DFT results

(0001) Li4YAs2 surface [R-3m, rhombohedral] | DFT (r2SCAN) | surface energy per unit area 0.54 J/m^2